Computed values

crystal, symmetry, case, method, result
orthorhombic Ga₆Ba₅O₁₄, Cmc2₁, -, r²SCAN, ρ 5.45 g/cm3; energy relative to competing phases 42 meV per atom; cohesive energy per atom 5.18 eV atom⁻¹
hexagonal TaZrB₄, P6/mmm, without spin polarization, r²SCAN, ρ 9.03 g/cm3; cohesive energy per atom 7.28 eV atom⁻¹; DOS(E_F) 0.171 per eV per atom
orthorhombic HfScAgO₄, Pnma, -, r²SCAN, ρ 7.57 g/cm3; energy relative to competing phases 101 meV per atom; cohesive energy per atom 6.47 eV atom⁻¹
Y2WN4, Pnma, -, r²SCAN, ρ 6.43 g/cm3; energy relative to competing phases -71 meV per atom; cohesive energy per atom 6.56 eV atom⁻¹
W3Ir, P63/mmc, -, r²SCAN, ρ 19.92 g/cm3; energy relative to competing phases 324 meV per atom; cohesive energy per atom 7.58 eV atom⁻¹; DOS(E_F) 1.13 per eV per atom
Li2TiS3, C2/m, -, rev-vdW-DF2, ρ 2.69 g/cm3; energy relative to competing phases 9 meV per atom
monoclinic MoZnF₅, C2/c, -, r2SCAN+U, ρ 4.44 g/cm3; energy relative to competing phases 64 meV per atom
trigonal Al₇Ag₆O₁₂, P-31m, -, r²SCAN, ρ 6.27 g/cm3; cohesive energy per atom 5.35 eV atom⁻¹; DOS(E_F) 0.054 per eV per atom
rhombohedral NbBaO₃, R-3m, -, r2SCAN+rVV10, ρ 6.19 g/cm3; energy relative to competing phases 223 meV per atom; cohesive energy per atom 6.48 eV atom⁻¹; DOS(E_F) 0.16 per eV per atom
Sc2SnSe4, R-3m, -, r2SCAN+rVV10, ρ 4.96 g/cm3; energy relative to competing phases 102 meV per atom; cohesive energy per atom 4.69 eV atom⁻¹
monoclinic CrMg₂H₆, C2/c, -, r²SCAN, ρ 2.27 g/cm3; energy relative to competing phases 39 meV per atom; cohesive energy per atom 2.48 eV atom⁻¹
rhombohedral VZrPbNaO₆, R3m, -, r²SCAN, ρ 6.11 g/cm3; energy relative to competing phases 131 meV per atom; cohesive energy per atom 5.66 eV atom⁻¹
2H-copper indium oxide, P6₃/mmc, -, r2SCAN+U, ρ 6.37 g/cm3; energy relative to competing phases 10 meV per atom
rhombohedral CsNb₂W₆O₂₆N, R3, -, r2SCAN+U, ρ 5.53 g/cm3; energy relative to competing phases 47 meV per atom
alpha-mercury(I) molybdate, C2/c, -, r²SCAN, ρ 8.09 g/cm3; energy relative to competing phases -27 meV per atom; cohesive energy per atom 3.94 eV atom⁻¹
orthorhombic Na₂N, Immm, -, rev-vdW-DF2, ρ 1.33 g/cm3; energy relative to competing phases 78 meV per atom; DOS(E_F) 0.48 per eV per atom